Within RPBE on r2SCAN+rVV10 geometries, Sn (single atom) / free-standing 1L h-BN with tetravacancy (1 B + 3 adjacent atoms missing) (remark: the same calculation in r2SCAN+rVV10 missed its lab check) is found to have an E$_{sheet}$ + E$_{free}$ atom − E$_{sheet}$+atom at the most stable site of 0.67 eV, a saddle-point energy for passing through, measured from the free-atom limit of 1.20 eV, an energy change from an adatom on the pristine sheet to the most stable site of -0.63 eV and an energy difference between the penetration transition state and an adatom on the pristine sheet, positive if the transition state is higher of 1.24 eV.
Within HSE06 + one-dimensional multiphonon theory, Co on Si's site in 4H-SiC (P63mc) (on the hexagonal site of Si, net spin 3 μB at charge 0 and 4 μB at charge -1, in a metastable form at charge 0) (remark: the spin is unsure; from an extrapolated curve; other routes probably dominate; such values missed their lab check badly, and real capture can be far faster) is found to have a direct MPE hole capture cross section at 300 K (initial charge -1) of 1.9e-15 cm², a direct MPE hole capture cross section at 150 K (initial charge -1) of 3e-15 cm², a direct MPE hole capture cross section at 450 K (initial charge -1) of 1.9e-15 cm², a hole capture coefficient C$_{p}$ at 300 K by direct multiphonon capture, initial charge state -1 of 1.8e-08 cm³/s and a local Arrhenius activation energy of the cross-section for capturing a hole at charge -1, near 300 K of -0.01 eV.
Within r2SCAN, an O atom (bonded to 1 Ga and 3 Zn; 3.66 Å from the defect) at an O vacancy holding one H (charge -1; as H on metal; the missing O was bonded to 2 In, 1 Ga and 1 Zn; nearest metals In at 1.6 Å, In at 2.0 Å, Zn at 2.2 Å, Ga at 3.3 Å and Ga at 3.4 Å) in amorphous InGaZnO4 (remark: not checked against measurements; a learned potential made the glass; metals trap two of the electrons, and in HSE06 such forms are almost never as stable as charge +1; without the cell's charged background, about 0.2 eV higher per unit of positive charge; with the core hole its sign may differ) is found to have a ΔE$_{B}$(O 1s, initial state) with respect to the pristine-film O average of 0.14 eV and an initial-state oxygen 1s core-electron binding energy minus that of the same atom without the defect of -0.32 eV.
The etch step *HfF4 + *O + HF(g) + HF(g) → *HfF4-F + *O-H + HF(g) (HF splitting its H-F bond over HfF4 and O, with a second HF as the proton's relay) on amorphous HfO$_{2}$ surface with an F coverage of 6.7 nm⁻² (site with one Hf atom initially bonded to three O (1.96, 2.03, 2.03 Å) and four F (2.16, 2.18, 2.25, 2.43 Å), 1.19 nm² surface cell) was studied in HSE06-D3(BJ)//r2SCAN+rVV10 (remark: not checked against measurements; a barrierless path may exist; a higher saddle may lie on the way; one patch of a glass that a learned potential made; one site of one small amorphous model; other bonds change too; the product isn't quite the equation's; the saddle covers only a later part of the step; the saddle covers only part of the step; the saddle may be that of another motion; the surface is metastable, as it has a lower form), where its reverse barrier from the adsorbed products equals 0.02 eV.